Benchmark for LiAlSi2O6 (C2/c)

Lattice thermal conductivity at 300 K
- measured: 5.65 W/(m K) (thermal conductivity, spodumene, 298 K, natural)
- calculated, Boltzmann equation in PET-MAD, on a structure that the potential relaxed and DFT didn't, by the Boltzmann equation in a learned potential: 5.04 W/(m K)